DFT results

compound & symmetry & method & E_form [eV atom⁻¹] \\
\hline
Se1 Te5 Zn6 & P-4m2 & GGA-PBEsol & -0.43 \\
WTiZrSnS8 & P-1 & SevenNet-l3i5 (machine-learned potential) & -0.89 \\